According to DD-RSH-CAM, Ca(N3)2 [I422] has a calculated excess of the least direct gap over the band gap by DD-RSH-CAM of 0.00 eV.